First-principles data

Compound & Space group & Case & Functional & Remark & Conduction band minimum below the vacuum level [eV] & expt. \\
\hline
orthorhombic palladium disulfide & Pbca & two-dimensional (2D) nanosheet, 1L & rev-vdW-DF2 & - & 4.5 & - \\
Al2Ga3As3Sb2 (11-20) & R3m & thickness t = 6.2 Å & DFT (PBEsol) & - & 4.9 & - \\
Cd2SeTe (11-20) & P3m1 & thickness t = 4.4 Å & DFT (r2SCAN) & - & 3.4 & - \\
galena (PbS) & Fm-3m & (001) surface, 12.0 Å film & DFT (r2SCAN) & - & 3.0 & PbS (Fm-3m): electron affinity 4.6 eV (300 K) \\
chalcopyrite AgGaS2 & I-42d & (110) surface, 5.9 Å film & DFT (PBE) & - & 4.2 & - \\
lead tin oxide (Pb3SnO4) & Pmm2 & two-dimensional (2D) nanosheet, 2 monolayers & HSE06@PBE & doubtful & 3.1 & - \\
aluminium nitride (AlN) & Fm-3m & (110) face, thickness t = 10.0 Å & LAK & - & 3.2 & AlN (P63mc): electron affinity 1.9 eV \\
WSeTe & P-3m1 & two-dimensional (2D) nanosheet, 4 monolayers & DFT-LDA & - & 3.7 & - \\
Ga3In2PAs4 (100) & I-4m2 & thickness t = 4.1 Å & TPSS & - & 3.7 & - \\
AlGa2AsSb2 (100) & Imm2 & thickness t = 6.4 Å & DFT (PBE) & - & 4.7 & - \\
Sc2O3 & - & (0001) film, about 7 Å thick & DFT (PBE) & - & 3.6 & - \\
cadmium mercury telluride (Cd4HgTe5) & I-4 & (100) face, thickness t = 10.3 Å & RPBE & - & 3.8 & - \\
HfSi2C3 (110) & Cmc21 & thickness t = 5.0 Å & DFT (r2SCAN) & - & 2.4 & - \\
tungsten molybdenum oxide (WMoO6) & Pmn21 & two-dimensional (2D) nanosheet, 2 monolayers & rev-vdW-DF2 & - & 7.8 & - \\
hafnium titanate (HfTiO4) & P21/m & (010) face, thickness t = 5.5 Å & DFT (PBEsol) & - & 3.9 & - \\
tungsten molybdenum sulfide (WMo2S6) & - & two-dimensional (2D) nanosheet & DFT (PBE) & - & 4.2 & - \\
rock-salt MgS & Fm-3m & (001) surface, 7.8 Å film & DFT (PBEsol) & - & 2.8 & - \\
GaAlSbBi & - & (11-20)-cut slab, thickness: approx. 9 Å, indexing: ordered cell, substitution: P for outermost Bi & HSE06@PBE & - & 3.9 & - \\
indium gallium aluminum arsenide (InGaAlAs3) & - & (10-10)-cut slab, thickness: approx. 7 Å, indexing: ordered cell, substitution: Sb for outermost As & DFT (PBEsol) & - & 3.9 & - \\
GeSiO4 (010) & Pc & thickness t = 21.2 Å & DFT (PBEsol) & - & 5.0 & - \\
indium gallium sulfide (InGaS2) & P63mc & two-dimensional (2D) nanosheet, 2 monolayers & optB88-vdW & doubtful & 4.9 & - \\
orthorhombic Sb2Se3 & Pnma & sheet, 1 layer & DFT-LDA & - & 4.5 & Sb2Se3 (Pnma): electron affinity 4.15 eV \\
SnSi4C3Ge2 (11-20) & R3m & thickness t = 3.5 Å & DFT (r2SCAN) & - & 4.1 & - \\
Bi2Sb2Te5Se & Cm & two-dimensional (2D) nanosheet, 2 monolayers & hybrid DFT (HSE06) & doubtful & 4.7 & - \\